Calculated properties

(2×1)-reconstructed Si(100) surface with one Cl per dimer atom, of which 5.1 per nm² are then replaced with F, recoil ejection of SiF from the surface, 1.18 nm² cell, 0 K, one simulation of a 8.482 eV kick along the outward normal to the whole SiF unit, which is anchored by 3 Si-Si bonds and whose Si sits 1.93 Å below the top atom | r2SCAN molecular dynamics | magnetic moment within the SiF's atomic spheres (at 103.2 fs) 0.15 μB | magnetic moment within the SiF's atomic spheres (at 126.07 fs) 0.19 μB | magnetic moment within the SiF's atomic spheres (at 155.49 fs) 0.27 μB